Calculated properties

- Sc diffusion in bulk Ru: r2SCAN meta-GGA (remark: this method missed its lab check) migration energy of the substitutional scandium–ruthenium vacancy complex 2.33 eV